Computed values

orthorhombic Rb2VSe3 (space group Cmcm, No. 63), (001) face by r2SCAN+rVV10 -> E_surf 0.29 J/m²
OsNb8Mo3O32 (space group P1), (001) surface by DFT-r2SCAN -> E_surf 0.86 J/m²
monoclinic Cs5Ge3 (space group C2, No. 5), (201) face by DFT-r2SCAN -> E_surf 0.09 J/m²
Ba3Cu2Se2F4 (space group I4/mmm) by DFT-HSE06 -> formation energy per atom -2.72 eV/atom
tetragonal TlBa2ReO6 (space group I4/m, No. 87) by DFT-r2SCAN -> D_calc 7.66 g cm⁻³, energy above the convex hull of competing phases 35 meV per atom, cohesive energy per atom 5.31 eV/atom
SrCaMgTeO6 (space group Pc) by DFT-r2SCAN -> volume 12.1 Å³ per atom
monoclinic TaVO5 (space group P2/c, No. 13) by r2SCAN+U+rVV10 -> G-modulus 75 GPa, elastic modulus (E) 191 GPa
monoclinic K4Zn2OS3 (space group Cm, No. 8) by derived from HSE06, and from the study of self-trapping (r2SCAN, with the carrier's self-interaction removed), with any spin-orbit correction -> calculated conduction band minimum relative to the small hole polaron level, with any spin-orbit correction to Eg 2.11 eV
Y2GaAlO6 (space group P21/c) by DFT-r2SCAN -> bulk modulus 206 GPa
NaIn7V7O28(ClO4) (space group P1) by r2SCANh -> volume 13.6 Å³ per atom
hexagonal GaO (space group P-6m2, No. 187) by DD-r2SCANH with spin-orbit coupling -> DD-r2SCANH minimum direct gap minus fundamental gap 0.15 eV
rhombohedral LuYCu2O4 (space group R-3m, No. 166) by DFT-r2SCAN -> absolute CBM offset between spin channels 0.00 eV, splitting between the lowest and next conduction bands at the conduction band minimum 1.48 eV, smallest energy separation to the next band among states near the valence band maximum 0.00 eV, minimum eigenvalue of the hole effective-mass tensor 2.23 mₑ, maximum eigenvalue of the hole effective-mass tensor 10.03 mₑ, energy separation between the VBM and the opposite-spin valence band edge 0.00 eV
orthorhombic Ba7CoV6O21Cl4 (space group Cmcm, No. 63) by r2SCAN+U -> G-modulus 25 GPa, elastic modulus (E) 67 GPa
SrCu15ZnGa8Al7Te32 (space group P1), (01-1) surface by DFT-r2SCAN (remark: may be polar) -> E_surf 0.38 J/m²
trigonal Mn2C (space group P-31m, No. 162), (10-11) face by DFT-r2SCAN -> E_surf 1.95 J/m²
cubic BaPtGe (space group P213, No. 198), (110) face by DFT-r2SCAN -> vacuum work function 2.22 eV
orthorhombic SrIn2S4 (space group Fddd, No. 70) by DFT-HSE06 -> calculated electronic band gap 3.19 eV
triclinic WAs2O7 (space group P1, No. 1) by r2SCAN+U -> D_calc 5.18 g cm⁻³
triclinic Ta2WMo2O14 (space group P1, No. 1) by r2SCAN+rVV10 -> G-modulus 37 GPa, elastic modulus (E) 80 GPa
triclinic Hf2ZrTa2FeOs6Ir3Al5 (space group P1, No. 1), (2-10) face, NSP calculation by DFT-r2SCAN (remark: may be polar) -> E_surf 3.01 J/m²
Li2CdSiSe4 (space group Pna21), Ag on Cd's site by the study of a defect (r2SCAN, against HSE06's band edges, with one trapped carrier's self-interaction removed) -> ΔHf of the defect at EF = E_VBM + Eg/2 in its most favorable growth limit -0.04 eV
Mg6Ni3CdZn2Sb3Te6 (space group P3m1), (0001) surface by DFT-r2SCAN (remark: on the first side of (0001), nearest to Cd and Ni) -> activation barrier Ea for dissociative adsorption of H2(g) calculated with the r2SCAN functional 0.26 eV, transition-state energy ETS for dissociative adsorption of H2 (r²SCAN) 0.26 eV
LiMg2Al2PTe4 (space group C2) by DFT-r2SCAN -> formation energy per atom -0.85 eV/atom
orthorhombic MgPt3In5Te (space group Fmm2, No. 42) by DFT-PBEsol -> D_calc 10.28 g cm⁻³, energy above the convex hull of competing phases 116 meV per atom, D(EF) 0.36 per eV per atom
BeGa2O4 (space group Pnma) by DFT-r2SCAN -> formation energy per atom -2.33 eV/atom
tetragonal NiRh3 (space group I4/mmm, No. 139) by DFT-r2SCAN -> volume 13.1 Å³ per atom
orthorhombic BaIrO3 (space group Pnma, No. 62) by a learned potential, on slabs that it relaxed and DFT didn't -> area-weighted surface energy of the Wulff shape (MLIP-relaxed slabs, no DFT relaxation) 0.86 J/m², Wulff area fraction of the main facet family from slabs relaxed with a machine-learning potential but not with DFT 46 %, equilibrium morphology flatness from MLFF-optimised slabs without DFT re-optimisation 1.06, equilibrium morphology elongation (slabs optimised with an ML potential, not with DFT) 2.04, sphericity of the equilibrium crystal shape from slabs relaxed with a machine-learning potential rather than DFT 0.86
triclinic Ru4SnGe2Si (space group P1, No. 1), (021) face by DFT-r2SCAN -> E_surf 1.71 J/m²
NiAs-type MgTe (space group P63/mmc) by DFT-r2SCAN -> bulk modulus 50 GPa
rhombohedral CoAl3O6 (space group R3, No. 146) by r2SCAN+U -> bulk modulus 259 GPa
monoclinic AlWO4 (space group C2/m, No. 12), (11-1) face by DFT-r2SCAN -> E_surf 1.65 J/m²
trigonal TaNbSnC (space group P-3m1, No. 164), NSP calculation by DFT-r2SCAN -> volume 16.9 Å³ per atom